Calculated properties

| crystal | symmetry | case | functional | remark | result |
|---|---|---|---|---|---|
| Mg3HgSTe3 | P3m1, No. 156 | - | GGA-PBE | - | mean atomic volume 32.0 A^3/atom |
| HgS | Cmcm, No. 63 | keeping the PbS lattice | vdW-DF2 | doubtful | near-Fermi-level density of states (DOS, window half-width ≈ 0.2 eV) 0.163 states/eV per atom |
| LuBiAl2O6 | P4/mmm | - | r²SCAN+rVV10 | - | CBM effective mass 0.35 m_0 |
| Co7Pd3 | P3m1 | +1% uniaxial strain along [1-100] | GGA-PBE | - | average Poisson strain -0.305 % |